Calculated properties

Ba$_3$Sr$_4$Hf$_6$V$_2$Sb$_2$O$_{17}$ [#139]; r²SCAN; max. atomic moment 2.18 μ_B; J$_s$ 0.00 T; magnitude of the spin polarization at the Fermi level 0.00 %; energetic preference for ferromagnetism over the lowest-lying alternative ordering -257.8 meV per magnetic atom
Ba2SmMgN3 [P21/m]; r²SCAN; mass density 5.31 g cm⁻³; formation energy with respect to competing phases 58 meV per atom; electronic density of states at the Fermi level N(E$_F$) 0.03 per eV per atom